* TiPd2Zn3 in P4mm, neutral Zn-on-Pd antisite (next to 4 Pd, 4 Ti and 6 Zn), 24-atom cell, from the pure elements: r2SCAN E_form 1.11 eV